DFT results

Formula; Symmetry; System; experiment; Method; Remark; E_vac − E_VBM [eV]
CdO; F-43m; (110) surface, 7.3 Å film; -; r2SCAN+D4; -; 5.9
HfS2; -; sheet; -; HSE06; -; 7.0
AlGa₂As₃ (010) surface; Cm, monoclinic; d_slab = 12.1 Å; -; PBEsol; -; 5.1
LaYO₃ (lanthanum yttrium oxide); P3m1, trigonal; (112̄0) facet, d_slab = 5.7 Å; -; WC; -; 3.6
SnSSe; Cm, monoclinic; sheet, layer number N = 1; -; LDA; -; 6.4
zinc-blende aluminum nitride (110) surface; -; d_slab = 9.3 Å; AlN (P63mc): ionisation energy 9.5 eV (air-exposed epitaxial film, unchanged after sputter and anneal, synchrotron ARUPS); r2SCAN; -; 5.8
Bi2Sb4Se6Te3; C2/m; sheet, 1 layer; -; r2SCAN+D3(BJ); -; 5.6
Ga2AlN3; Imm2; (010) surface, 9.5 Å film; -; revPBE; -; 5.7
SnHfN₂Cl₂; -; sheet; -; BLYP; -; 7.0
YN; -; (001) film, about 7 Å thick; -; PBEsol; -; 3.2
HfGeTe₄ (110) surface; Cmc2₁, orthorhombic; d_slab = 11.5 Å; -; PBE0@PBE; -; 5.4
Bi₂S₃ (bismuth sulfide); R3̄m, rhombohedral; sheet, layer number N = 1; -; HSE03; -; 6.8
Al₃In₃P₃Sb₂As (101̄0) surface; P31m, trigonal; d_slab = 6.3 Å; -; LDA; -; 5.3
LaBiS3; P3m1; (11-20) surface, 9.2 Å film; -; LAK; -; 5.5
ScAlO₃ (scandium aluminate); R3c, rhombohedral; (112̄0) facet, d_slab = 7.7 Å; -; PBE; -; 6.6
ordered Ba₀.₇₅Sr₀.₂₅FI; -; sheet; -; PBE+D3(BJ); doubtful; 6.8
monoclinic sodium hydroxide (110) surface; P2₁/m, monoclinic; d_slab = 9.4 Å; -; HSE06; -; 5.5
Al₂GaAs₂P (112̄0) surface; P3m1, trigonal; d_slab = 5.9 Å; -; PBEsol+D3(BJ); -; 5.4
In₂AlGa₃N₆ (101̄0) surface; P31m, trigonal; d_slab = 14.8 Å; -; r2SCAN; -; 5.6
BiSb (bismuth antimonide); R3m, rhombohedral; (112̄0) facet, d_slab = 11.2 Å; -; revPBE; -; 4.3
Al6P3As2Sb; C2; (100) surface, 18.0 Å film; -; PBE; -; 5.3
WSeTe; R3m, rhombohedral; sheet, 4L; -; r2SCAN+D3(BJ); doubtful: the smearing may have much effect on the result; 3.3
ordered GaP₀.₄As₀.₄Sb₀.₂ (010) surface; Cm, monoclinic; d_slab = 4.0 Å; -; PBE0@PBE; -; 6.0
ordered MgSn₀.₅Si₀.₅N₂ (100) surface; I4̄, tetragonal; d_slab = 11.8 Å; -; PBEsol; -; 5.3
NaLaOSe; R3m; (11-20) surface, 16.0 Å film; -; PBE+D3; -; 3.6
ordered GaP₀.₅Sb₀.₅ (112̄0) surface; P3m1, trigonal; d_slab = 4.1 Å; -; PBE; -; 5.3
Al₂Si₂O₇ (001) surface; C2/c, monoclinic; d_slab = 8.8 Å; -; r2SCAN; -; 7.0
BiSnSbTe₄; R3m, rhombohedral; sheet, layer number N = 1; -; rev-vdW-DF2; -; 5.2
beta-silicon nitride (0001) surface; -; d_slab = 4.4 Å; -; LDA; -; 6.1
AlIn₂AsSb₂ (010) surface; Imm2, orthorhombic; d_slab = 6.6 Å; -; LDA; -; 5.0
h-MgO; P63/mmc; (10-10) surface, 18.1 Å film; MgO (Fm-3m): ionisation energy 6.7 eV (MIES); PBEsol; -; 5.3
HfZrO4; Pc; (010) surface, 5.0 Å film; -; PBE+rVV10L; -; 7.2